Calculated properties

## CrHfTe4 (space group P2/m)
r²SCAN+rVV10 results
log moment slope with log volume: 0.30
hydrostatic bulk modulus: 30.9 GPa

## La$_{2}$Cd$_{2}$AsPO$_{2}$ (space group P4mm, No. 99)
DFT-r2SCAN results
electrons per atom (filled shells, La 5d): 1.3
band centre from the valence band top (filled shells, La 5d): -3.85 eV
electrons per atom (filled shells, La 4f): 0.2
band centre from the valence band top (filled shells, La 4f): -2.94 eV
electrons per atom (filled shells, Cd 4d): 10
band centre from the valence band top (filled shells, Cd 4d): -9.05 eV